DFT results

compound, space group, system, functional, remark, calculated band-gap energy at an unrelaxed cleavage opening of 1.05 Å [eV], calculated band-gap energy at an unrelaxed cleavage opening of 1.4 Å [eV], calculated band-gap energy at an unrelaxed cleavage opening of 1.9 Å [eV], calculated band-gap energy at an unrelaxed cleavage opening of 2.6 Å [eV], calculated band-gap energy at an unrelaxed cleavage opening of 3.6 Å [eV]
SiC, "P63mc, no. 186", "mode I cleavage on (0001), 6H crystal split into Si- and C-terminated halves between atomic planes separated by 1.89 Å", r2SCAN, on a k-mesh that may miss the band edges, 0.68, 0.41, 0.52, 0.53, 0.37